DFT results

According to HSE06, the (100) surface of SrPtAuSn2 (P4/nmm) (4.7 Å film) has a density of electronic states g(E) within roughly 0.2 eV on either side of the Fermi level of 0.415 states/eV per atom.
According to HSE06, a neutral vacant hafnium site (Va_Hf) in Hf-Fe-Pt-Al compound HfFePtAl (F-43m, #216) (32-atom cell) has a density of electronic states g(E) within roughly 0.4 eV on either side of the Fermi level of 0.378 states/eV per atom, a spin polarisation near the Fermi level of 6.17 %, a total magnetic moment per cell of 14.27 Bohr magnetons and a largest on-site spin moment of 2.781 Bohr magnetons.
At the PBEsol level, a neutral vacant niobium site (Va_Nb) in Nb-Ir-Co compound NbIrCo4 (F-43m, #216) (24-atom cell, from the pure elements) shows an E_f of 4.60 eV.
At the PET-OMat-S (machine-learned potential) level, SnPb5SeTeS4 (Pm, #6) shows a V/N of 29.2 A^3/atom.
At the HSE06 level, the Mg-Pt-Ag-Pd compound Mg4Pt2AgPd5 (C2/m, #12) (remark: doubtful: it includes the strain energy of another functional's geometry) shows a formation energy referenced to the Cmmm phases of Mg2PtPd3 and Mg2PtAg3 of -14.04 meV atom⁻¹.
According to PBEsol, carbon replacing nitrogen (C_N) (site 2 of 4) in yttrium scandium gallium nitride (Y6ScGaN8) (R-3m, #166) (1 in 24) has a substitutional energy of 4.22 eV.
According to r2SCAN, MgCd4O5 (I4/m) has a formation energy of -1.55 eV/atom.
According to r2SCAN, zinc replacing mercury (Zn_Hg) (site 1 of 3) in cadmium mercury telluride (Cd2Hg5Te7) (I-4m2, #119) (1 in 10) has a calculated HOMO-LUMO energy gap ΔE_HL of 0.035 eV.
At the PBEsol level, cobalt palladium selenide (Co2PdSe4) (C2/m, #12) shows a longitudinal wave velocity of the polycrystalline aggregate of 4.381 km s⁻¹, a transverse sound velocity v_t of the polycrystalline aggregate of 2.138 km s⁻¹ and a θ_D from the mean sound velocity of 278.3 K.
According to r2SCAN+D3(BJ)-ATM, a neutral Al vacancy (site 1 of 2) in Y3AlO6 (R-3) (40-atom cell, from the pure elements) has an E_f of 13.77 eV.
At the PBEsol level, the (010) facet of SrH2PbO2Br2 (Cm, #8) (6.0 Å film) shows an electron affinity χ of 2.28 eV.
At the r2SCAN-L level, scandium palladium phosphide (ScPdP) (P-62m, #189) shows a calculated band gap of 0.00 eV.
According to HSE06, titanium replacing lutetium (Ti_Lu) in lanthanum yttrium lutetium oxide (La2YLuO6) (P21/c, #14) (1 in 4) has a calculated maximum gap around the Fermi energy of 2.870 eV, a calculated HOMO-LUMO energy gap ΔE_HL of 2.725 eV, a total magnetic moment per cell of 1 Bohr magnetons and a largest on-site spin moment of 0.753 Bohr magnetons.
According to MACE-MPA-0 (machine-learned potential), RhPd5Au3 (Imm2) has a V/N of 16.2 A^3/atom.
Experimentally, Li (bcc, Im-3m) has a work function of 2.93 eV (298 K). According to TASK, the (0001) facet of Sm-type elemental lithium (14.9 Å film) has a work function φ of 3.11 eV.
At the PBEsol level, platinum palladium aluminum silicide (PtPd3Al3Si) (R3, #146) shows a density of electronic states g(E) within roughly 0.4 eV on either side of the Fermi level of 0.260 states/eV per atom.
At the r2SCAN level, Sr2PtNi3Sb4 (P-4m2) shows a density of electronic states g(E) within roughly 0.4 eV on either side of the Fermi level of 0.540 states/eV per atom.
According to PBEsol, a neutral niobium antisite on the titanium site (Nb_Ti) (site 1 of 3) in niobium titanium oxide (NbTi3O8) (Pmm2, #25) (24-atom cell, from the pure elements) has an E_f of 2.18 eV.
At the HSE06 level, Sc substituting for Ba (12-fold site) in Ba3SrNb2O9 (P-3m1) (1 in 9) (remark: doubtful: it includes the strain energy of another functional's geometry) shows a substitutional energy of 2.76 eV.
According to PBEsol, palladium replacing silver (Pd_Ag) in Ag-Cu-Au-Sn compound AgCuAu2Sn2 (C2/m, #12) (1 in 6) has a density of electronic states g(E) within roughly 0.4 eV on either side of the Fermi level of 0.322 states/eV per atom.
At the WC level, the (11-20) facet of mercury magnesium telluride (HgMgTe2) (R3m, #160) (6.9 Å film) (remark: doubtful: it includes the strain energy of another functional's geometry) shows a surface energy γ of 0.32 J/m2.
At the HISS level, the (110) facet of rubidium antimonide (RbSb2) (C2/m, #12) (8.0 Å film) shows an E_vac − E_VBM of 3.50 eV.
At the HSE12s level, the (110) facet of Fe-Co-Pd compound Fe2CoPd3 (P4/mmm, #123) (7.5 Å film) shows a calculated band gap of 0.00 eV.
According to PBEsol, Cs2U2O6BrCl (Pm, #6) has a G_Hill of 13.92 GPa, a polycrystalline Young's modulus (Hill) of 35.07 GPa, a highest phonon frequency at q = 0 for the cell used in the calculation of 846.5 cm^-1, a formation energy referenced to the P21/m phases of CsUO3Cl and CsUO3Br of 0.838 meV atom⁻¹, an isotropic Poisson ratio (VRH) of 0.259 and a longitudinal wave velocity of the polycrystalline aggregate of 2.733 km s⁻¹.